compound; symmetry; case; method; calculated lowest direct bandgap [eV]
rhombohedral Ca3AsPO8; R3m, #160; uniaxial [11-20] strain of +3%, laterally clamped; HSE06@PBE; 6.218
BaCaTi2O6; P4/mmm; -; HSE06; 3.651
tetragonal LaYAl2O6; I-42m, #121; -0.8% axial strain in the [100] direction; HSE06@PBE; 5.412
orthorhombic sodium hydrosulfide (NaSH); Pbcm, #57; -; r2SCAN; 3.831